First-principles data

Ir4Co6AgRh in Fmm2, #42 was studied in PET-OMat-S (machine-learned potential), where its modulus of rigidity (Hill average) equals 101.1 GPa, its Hill Young's modulus EH equals 252.8 GPa, its maximum zone-centre phonon frequency ω_max of the modelled cell equals 245.7 cm⁻¹, its enthalpy of mixing ΔH_mix from the Pmm2 end members Ir2Co3Ag and Ir2Co3Rh equals 16.14 meV per atom, its Poisson's ratio (Voigt–Reuss–Hill average) equals 0.250 and its longitudinal wave speed cL in a polycrystal equals 4.633 km s⁻¹. Within GGA-PBEsol, CsAgSnCl6 in P312, #149 is found to have a modulus of rigidity (Hill average) of 4.25 GPa, a Hill Young's modulus EH of 11.61 GPa, a second-order elastic constant C11 of 24.23 GPa, a second-order elastic constant C12 of 15.76 GPa and a second-order elastic constant C13 of 9.97 GPa. Within HSE, Ti3Fe5RuGe3 in Imm2 is found to have a modulus of rigidity (Hill average) of 161.9 GPa, a Hill Young's modulus EH of 397.6 GPa, a Poisson's ratio (Voigt–Reuss–Hill average) of 0.228, a longitudinal wave speed cL in a polycrystal of 7.336 km s⁻¹, a transverse sound velocity vt of the polycrystalline aggregate of 4.357 km s⁻¹ and a θD from the mean sound velocity of 626.8 K. Hf2PtS3Se3 in Cm, #8 was studied in MACE-MPA-0+D3(BJ) (machine-learned potential), where its modulus of rigidity (Hill average) equals 17.56 GPa, its Hill Young's modulus EH equals 44.92 GPa and its Poisson's ratio (Voigt–Reuss–Hill average) equals 0.279. Within SevenNet-l3i5 (machine-learned potential), TiNb2Mo6 in P-1 is found to have a modulus of rigidity (Hill average) of 40.44 GPa, a Hill Young's modulus EH of 114.3 GPa, a Poisson's ratio (Voigt–Reuss–Hill average) of 0.413, a longitudinal wave speed cL in a polycrystal of 5.452 km s⁻¹, a transverse sound velocity vt of the polycrystalline aggregate of 2.101 km s⁻¹ and a θD from the mean sound velocity of 279.8 K. Within HSE, Hf2FePtSb2 in I-42d, #122 is found to have a modulus of rigidity (Hill average) of 80.75 GPa, a Hill Young's modulus EH of 207.1 GPa, a second-order elastic constant C11 of 267.6 GPa, a second-order elastic constant C12 of 107.7 GPa, a second-order elastic constant C13 of 100.4 GPa and a second-order elastic constant C33 of 273.7 GPa. Within PET-OMat-S (machine-learned potential), Co3PtAl4 in R3, #146 is found to have a modulus of rigidity (Hill average) of 71.16 GPa, a Hill Young's modulus EH of 186.2 GPa, a maximum zone-centre phonon frequency ω_max of the modelled cell of 394.0 cm⁻¹, an enthalpy of mixing ΔH_mix from the P213 end members PtAl and CoAl of 7.129 meV per atom, a Poisson's ratio (Voigt–Reuss–Hill average) of 0.308 and a longitudinal wave speed cL in a polycrystal of 5.758 km s⁻¹. ordered PbTe0.5Se0.5 in Pmmm, #47 was studied in GGA-PBEsol, where its modulus of rigidity (Hill average) equals 27.99 GPa, its Hill Young's modulus EH equals 70.50 GPa, its Poisson's ratio (Voigt–Reuss–Hill average) equals 0.260, its longitudinal wave speed cL in a polycrystal equals 3.215 km s⁻¹, its transverse sound velocity vt of the polycrystalline aggregate equals 1.832 km s⁻¹ and its θD from the mean sound velocity equals 193.2 K. Within SevenNet-0 (machine-learned potential), La2Co2Ge2N in C2/m, #12 is found to have a modulus of rigidity (Hill average) of 24.71 GPa, a Hill Young's modulus EH of 67.06 GPa, a Poisson's ratio (Voigt–Reuss–Hill average) of 0.357, a longitudinal wave speed cL in a polycrystal of 3.932 km s⁻¹, a transverse sound velocity vt of the polycrystalline aggregate of 1.854 km s⁻¹ and a θD from the mean sound velocity of 235.7 K. Within PET-OMAD-S (machine-learned potential), NbW4Mo2 in Fmm2, #42 is found to have a modulus of rigidity (Hill average) of 99.71 GPa, a Hill Young's modulus EH of 265.4 GPa, a Poisson's ratio (Voigt–Reuss–Hill average) of 0.331, a longitudinal wave speed cL in a polycrystal of 5.076 km s⁻¹, a transverse sound velocity vt of the polycrystalline aggregate of 2.554 km s⁻¹ and a θD from the mean sound velocity of 339.6 K. Within MACE-MPA-0 (machine-learned potential), Ti3WAl2C2 in P3m1, #156 is found to have a modulus of rigidity (Hill average) of 107.4 GPa, a Hill Young's modulus EH of 266.8 GPa, a second-order elastic constant C11 of 318.1 GPa, a second-order elastic constant C12 of 120.0 GPa, a second-order elastic constant C13 of 93.56 GPa and a second-order elastic constant C33 of 304.4 GPa. Lu3NiGa2InGe2 in Amm2, #38 was studied in PET-OMat-S (machine-learned potential), where its modulus of rigidity (Hill average) equals 35.30 GPa, its Hill Young's modulus EH equals 91.68 GPa, its maximum zone-centre phonon frequency ω_max of the modelled cell equals 200.3 cm⁻¹, its enthalpy of mixing ΔH_mix from the P-62m end members Lu3NiGa2Ge3 and Lu3NiGa2In3 equals 7.276 meV per atom, its Poisson's ratio (Voigt–Reuss–Hill average) equals 0.299 and its longitudinal wave speed cL in a polycrystal equals 3.628 km s⁻¹. BaMg2AuSi in I4mm, #107 was studied in PET-OMat-S (machine-learned potential), where its modulus of rigidity (Hill average) equals 23.83 GPa, its Hill Young's modulus EH equals 61.05 GPa, its second-order elastic constant C11 equals 83.31 GPa, its second-order elastic constant C12 equals 21.35 GPa, its second-order elastic constant C13 equals 36.01 GPa and its second-order elastic constant C33 equals 65.19 GPa. Within SevenNet-l3i5 (machine-learned potential), LaPdMnGe2 in I-4m2 is found to have a modulus of rigidity (Hill average) of 28.83 GPa, a Hill Young's modulus EH of 77.32 GPa, a second-order elastic constant C11 of 123.4 GPa, a second-order elastic constant C12 of 55.36 GPa, a second-order elastic constant C13 of 69.13 GPa and a second-order elastic constant C33 of 96.88 GPa. Within GGA-PBEsol, HgGa4As4S in R3m is found to have a modulus of rigidity (Hill average) of 36.99 GPa, a Hill Young's modulus EH of 93.78 GPa, a second-order elastic constant C11 of 120.4 GPa, a second-order elastic constant C12 of 40.01 GPa and a second-order elastic constant C13 of 36.40 GPa. Mn6Fe6CoNi2 in Cm, #8 was studied in MACE-MPA-0 (machine-learned potential), where its modulus of rigidity (Hill average) equals 75.25 GPa, its Hill Young's modulus EH equals 188.7 GPa, its maximum zone-centre phonon frequency ω_max of the modelled cell equals 230.5 cm⁻¹, its enthalpy of mixing ΔH_mix from the R3m end members Mn2Fe2Ni and Mn2Fe2Co equals 4.991 meV per atom, its Poisson's ratio (Voigt–Reuss–Hill average) equals 0.254 and its longitudinal wave speed cL in a polycrystal equals 5.177 km s⁻¹.